barium zinc oxide Ba35ZnO36 (P1); r²SCAN0; computed band gap 4.90 eV